Simulation summary

## Ge at the Σ13 (431)[-111] symmetric tilt grain boundary in bcc Mo, one solute atom per 1.01 nm²
r2SCAN results
remark: only its sign was checked against measurements
ΔW_sep per solute atom (Rice-Wang), solute at the most stable site of either fracture surface, negative for embrittlement: -1.36 eV
W_sep(segregated) − W_sep(clean), solute at the lowest-energy site on either fracture surface: -0.22 J m-2

## Al at the (20-21)[1-210] symmetric tilt grain boundary in hcp Ru, one solute atom per 0.72 nm²
r2SCAN results
remark: only its sign was checked against measurements; the host has moments that may be an artifact
Rice-Wang strengthening energy per solute atom (positive = strengthening, negative = embrittling), solute left at its as-cleaved site: -0.55 eV
ΔW_sep (solute at its as-cleaved surface site): -0.12 J m-2

## Co at the Σ9 symmetric tilt grain boundary with [1-10] tilt axis and (221) habit plane in fcc Rh, one impurity atom per 0.87 nm²
r2SCAN results
remark: only its sign was checked against measurements; the host has moments that may be an artifact
ΔW_sep per solute atom (Rice-Wang), solute at the most stable site of either fracture surface, negative for embrittlement: -0.21 eV
W_sep(segregated) − W_sep(clean), solute at the lowest-energy site on either fracture surface: -0.04 J m-2

## N in the symmetric tilt Σ3(111)/[1-10] GB of fcc Ir, one impurity atom per 0.77 nm²
PBEsol results
remark: only its sign in r2SCAN was checked against measurements
Rice-Wang strengthening energy per solute atom (positive = strengthening, negative = embrittling), solute left at its as-cleaved site: -3.02 eV

## interstitial carbon at the Σ = 11 (113)[1-10] symmetrical tilt grain boundary in fluorite-type NiSi2, one impurity atom per 0.72 nm²
r2SCAN results
remark: not checked against measurements
Rice-Wang strengthening energy per solute atom (positive = strengthening, negative = embrittling), solute left at its as-cleaved site: 0.05 eV
ΔW_sep (solute at its as-cleaved surface site): 0.01 J m-2
free-surface segregation energy from an interstitial site in bulk NiSi2 (negative if bound), solute left where the cleavage finds it: -2.11 eV

## Bi dopant at the fcc-Cu Σ17[001](410) STGB, one impurity atom per 0.79 nm²
r2SCAN results
remark: only its sign was checked against measurements
Rice-Wang strengthening energy per solute atom (positive = strengthening, negative = embrittling), solute left at its as-cleaved site: -1.09 eV
ΔW_sep (solute at its as-cleaved surface site): -0.22 J m-2

## S substituting for Sc at the Σ3 (112)[1-10] symmetric tilt grain boundary in L12 Al3Sc, one solute atom per 1.64 nm²
r2SCAN results
remark: not checked against measurements; the host has moments that may be an artifact; the cut leaves faces that lie above the crystal's plain ones
ΔW_sep per solute atom (Rice-Wang), solute at the most stable site of either fracture surface, negative for embrittlement: -1.78 eV
W_sep(segregated) − W_sep(clean), solute at the lowest-energy site on either fracture surface: -0.17 J m-2
fracture-surface segregation energy, lowest over the sites of both surfaces, relative to substitutional solute in bulk Al3Sc (negative = attractive): -3.76 eV

## Pb solute atom in the Σ7 (321)/[-111] symmetric tilt GB in face-centred cubic Al, one impurity atom per 1.19 nm²
RPBE results
remark: only its sign in r2SCAN was checked against measurements
ΔW_sep per solute atom (Rice-Wang), solute at the most stable site of either fracture surface, negative for embrittlement: -1.11 eV

## Si-site Al at the (101) twin boundary in NiSi (MnP structure type), one impurity atom per 1.01 nm²
r2SCAN results
remark: not checked against measurements; the fracture surfaces are metastable
Rice-Wang strengthening energy per solute atom (positive = strengthening, negative = embrittling), solute left at its as-cleaved site: 0.12 eV
ΔW_sep (solute at its as-cleaved surface site): 0.02 J m-2
FS segregation energy of the solute from a substitutional site in bulk NiSi, solute remaining at the site exposed by cleavage (negative = bound): -0.02 eV

## interstitial O at the coincidence interface of IrAl(110) with Ta-terminated WC-type TaN(0001), one solute atom per 1.14 nm², matched at 9:16 surface cells, rotated by 5.9°, TaN strained by -0.4% and -4.2%
RPBE results
remark: the same calculation in r2SCAN missed its lab check; an idealized interface, with no sites tried inside the TaN; the conductor would break within itself first
Rice-Wang change in work of separation per solute atom, solute on the TaN fracture surface (negative if embrittling): -3.00 eV

## B at the coincidence interface of Mo(110) with β-Si3N4(0001), one solute atom per 1.05 nm², matched at 15:2 surface cells, rotated by 19.5°, Si3N4 strained by 3.6% and 1.5%
RPBE results
remark: the same calculation in r2SCAN missed its lab check; an idealized interface, with no sites tried inside the Si3N4; the fracture surfaces are metastable
Rice-Wang embrittlement energy per solute atom, signed negative for embrittlers and positive for cohesion enhancers, solute ending up on the Mo fracture surface: -0.10 eV

## O-segregated Mo(110)/Ti(0001) coincidence interface, interfacial solute density of one atom per 1.05 nm², 15:14 surface cells in coincidence at 0.4°, titanium layer strained by 1.4% and -0.6%
r2SCAN results
remark: this method missed its lab check; an idealized interface, with no sites tried inside the Ti; the partner has distorted; a lower, rearranged form isn't counted; the host has moments that may be an artifact
Rice-Wang embrittlement energy per solute atom, signed negative for embrittlers and positive for cohesion enhancers, solute ending up on the Mo fracture surface: 0.65 eV
ΔW_sep (solute on the Mo fracture surface): 0.10 J m-2